DFT results

When a C atom (bonded to O and Co; one of 2 alike) of intact adsorbed CoCp(CO)2 on a-Al₂O₃ with OH coverage of 7.2 nm⁻² (coverage 0.90 per nm²) is calculated with PBEsol ΔSCF on r2SCAN+rVV10 geometries (remark: not checked against measurements; one small patch, and a learned potential made the glass; the surface is metastable, as it has a lower form), the core-level C 1s binding-energy shift (relative to C bonded to O and Co in gaseous CoCp(CO)2) is 0.03 eV.
We ran PBEsol ΔSCF on HSE06 geometries on a C atom (bonded to 3 Si at 1.80 Å; 0.0 Å from the defect's centre; 0.8 Å into the 4H-SiC from the interface at the C face (000-1) of 4H-SiC) at a C dangling bond (backed by three Si) (charge -1; 0.8 Å into the 4H-SiC from the interface at the C face (000-1) of 4H-SiC) in a stack of SiO₂ on 4H-SiC(0001) and (000-1) (model 4) (remark: atoms' shifts narrowly missed their lab check; one small model of the interface) and found that its C 1s binding energy shift with respect to the same atom without the defect is -2.19 eV, its C 1s ΔBE, initial-state part (with defect minus without, same atom) is -1.73 eV and its ΔE_B^final(C 1s), screening term only, vs. the same atom without the defect is -0.46 eV.
We ran PBEsol ΔSCF on r2SCAN+rVV10 geometries on a C atom (in C9H9O3Ru; bonded to 2 H and C, and to Ru of the surface) of the adsorbed product of the step Ru(dmbd)(CO)3 → C9H9O3Ru* + H* (Ru(dmbd)(CO)3 dissociates at a C-H bond of one of the diene's methyls; dmbd = 2,3-dimethylbutadiene) on clean Ru(0001) (coverage 0.99 per nm²) (remark: not checked against measurements; the product may have lower forms) and found that its core-level C 1s binding-energy shift (relative to C bonded to 2 H, C and Ru in gaseous Ru(dmbd)(CO)3, after adding the adsorbate-free surface's work function) is -1.15 eV.
When a C atom (bonded to 4 Si of the surface) of reacted CF (split into C (on Si) and F (on Si)) on bare CoSi2(111), ending in a Si-Co-Si trilayer (coverage 0.91 per nm²) is calculated with r2SCAN ΔSCF on r2SCAN+rVV10 geometries (remark: not checked against measurements; other products may be lower), the carbon 1s core-electron binding energy shift (ΔCEBE) from C bonded to 4 H in gaseous CH₄, after addition of the work function of the surface without adsorbate is -2.98 eV, the initial-state component of the C 1s XPS chemical shift with respect to C coordinated by 4 H in gaseous CH₄, after addition of the adsorbate-free substrate's work function is 2.06 eV and the core-hole relaxation component of the carbon 1s binding energy shift relative to C bonded to 4 H in an isolated CH₄ molecule, vacuum-aligned by adding the work function of the adsorbate-free slab is -5.04 eV.
When a C atom (bonded to 3 H and Al, and to Mg of the surface) of intact adsorbed AlMe3 on bare (100) face of MgO (coverage 0.71 per nm²) is calculated with HSE06 ΔSCF on r2SCAN+rVV10 geometries (remark: not checked against measurements), the chemical shift of the carbon 1s binding energy relative to carbon bound to 3 H and Al in vapour-phase trimethylaluminium is -1.74 eV.
We ran HSE06 ΔSCF on r2SCAN+rVV10 geometries on a C atom (bonded to 3 H and C; one of 4 alike) of intact adsorbed SiH3(NiPr2) on a-HfO₂ with OH coverage of 6.7 nm⁻² (coverage 0.84 per nm²) (remark: not checked against measurements; one small patch, and a learned potential made the glass) and found that its C 1s binding energy shift relative to C bonded to 3 H and C in gas-phase SiH₃(NiPr₂) is -0.37 eV.
We ran PBEsol ΔSCF on r2SCAN+rVV10 geometries on a C atom (in C11H13Hf; bonded to 3 H and Hf) of reacted HfCp2Me2 (split into C11H13Hf (on O) and CH3 (on Si)) on dried non-crystalline SiO₂ with strained, surface-exposed Si and free OH at an areal density of 1.4 nm⁻² (coverage 0.69 per nm²) (remark: not checked against measurements; one small patch, and a learned potential made the glass; the surface is metastable, as it has a lower form; other products may be lower) and found that its core-level C 1s binding-energy shift (relative to C bonded to 3 H and Hf in gaseous HfCp2Me2) is 0.10 eV.
When a C atom (bonded to 3 H and N; one of 4 alike) of intact adsorbed SiMe2(NMe2)2 on bare, unpassivated (1̄11) surface of the monoclinic polymorph of ZrO₂ (coverage 0.75 per nm²) is calculated with HSE06 ΔSCF on r2SCAN+rVV10 geometries (remark: not checked against measurements), the C 1s core-electron binding energy shift (ΔCEBE) from C with 3 H and one N as bonded neighbors in an isolated Me2Si(NMe2)2 molecule is -0.06 eV.
When a substitutional B atom in carbon (C) [No. 227] (charge -1, atom: C with 3 C at 1.53 Å and 1 B at 1.58 Å, 1.6 Å from the defect) is calculated with HSE06 ΔSCF on r2SCAN geometries (remark: such values missed their lab check), the C 1s BE shift vs. pristine crystal is -2.25 eV.
We ran RPBE ΔSCF on r2SCAN+rVV10 geometries on a C atom (bonded to 2 H, C and S) of intact adsorbed BuSH on clean C54-TiSi₂(001) slab (coverage 0.64 per nm²) (remark: not checked against measurements; the thin slab distorts; the surface is metastable, as it has a lower form) and found that its core-level C 1s binding-energy shift (relative to C bonded to 2 H, C and S in gaseous BuSH, after adding the adsorbate-free surface's work function) is -1.88 eV.
We ran PBEsol ΔSCF on r2SCAN geometries on a B–O defect pair (B_Si–Oᵢ) in 4H-carborundum (4H polytype, charge -1, on the Si site with 4 C at 1.89 to 1.90 Å, atom: C with 1 O at 1.42 Å and 3 Si at 1.85 to 1.86 Å, 1.4 Å from the defect) (remark: such values missed their lab check) and found that its ΔE_B(C 1s) relative to the same site in the perfect lattice is 0.55 eV and its C 1s core-level shift with respect to the site-averaged pristine bulk value is 0.57 eV.
We ran RPBE ΔSCF on r2SCAN+rVV10 geometries on a C atom (in C6H5S; bonded to 2 C and S, and to Co of the surface) of reacted PhSH (split into C6H5S (on Co) and H (on Co)) on clean Co(0001) (coverage 1.19 per nm²) (remark: not checked against measurements; other products may be lower) and found that its core-level C 1s binding-energy shift (relative to C bonded to 2 C and S in gaseous PhSH, after adding the adsorbate-free surface's work function) is -1.61 eV.